{"formula": "Pd7Cu intermetallic", "sg": "Fm-3m, No. 225", "case": "neutral copper-site vacancy (V_Cu), cell size N_atoms = 32", "xc": "TM", "remark": "doubtful", "electronic density of states near the Fermi level (within about 0.4 eV) [states/eV per atom]": 1.409}
{"formula": "Ta3AlC2 MAX phase", "case": "molybdenum replacing tantalum (Mo_Ta) (3-fold site), 1-in-24 replacement", "xc": "DFT (PBEsol)", "electronic density of states near the Fermi level (within about 0.4 eV) [states/eV per atom]": 0.220}
{"formula": "PtCuBi2", "sg": "P-3m1", "xc": "SOGGA", "electronic density of states near the Fermi level (within about 0.4 eV) [states/eV per atom]": 0.414}
{"formula": "TiRh4Zn2Al intermetallic", "sg": "P4/mmm, No. 123", "xc": "v2-sregTM", "electronic density of states near the Fermi level (within about 0.4 eV) [states/eV per atom]": 0.253}